| Formula | Space group | Theory | Result |
|---|---|---|---|
| orthorhombic NaLiSn2N2 | Pmn21, No. 31 | r2SCAN+rVV10 | computed band gap 1.50 eV |
| triclinic ThZr2O6 | P-1, No. 2 | DFT-r2SCAN | shear modulus 85 GPa; Young's modulus 220 GPa |